DD-PBE0 on HSE06 geometries gives the In_Sn–N_O center in rutile O2Sn (charge +3, spin 1/2, about C1 symmetry, nucleus: Sn with 6 O at 2.00 to 2.24 Å, 3.16 Å from the atom with the most spin) (remark: the isotropic part lacks core polarization) an isotropic ¹¹⁹Sn hyperfine coupling a of -198 MHz and an axial ¹¹⁹Sn hyperfine coupling b (A∥ = a + 2b) of -16.9 MHz.